{"formula": "VHf2SeS5", "sg": "Cm", "xc": "r2SCAN+rVV10", "V/N [Å^3/atom]": 21.5}
{"formula": "PPd6Sb2 (10-10) surface", "sg": "No. 189", "case": "18.0 Å film", "xc": "r2SCAN", "mean NN distance [Å]": 2.541, "z_max − z_min of the slab's atomic positions [Å]": 16.25, "shortest interatomic distance [Å]": 2.350}